According to r2SCAN+rVV10, the GaBr3 adsorption complex on clean Cu(111) (coverage 1.14 per nm², intact) (remark: at best metastable, as a reacted form is lower in r2SCAN+rVV10) has a shortest bond from adsorbate Br to surface Cu of 2.65 Å, a shortest bond from adsorbate Ga to surface Cu of 2.48 Å and a largest change in Br-Ga bond length on adsorption of 0.203 Å.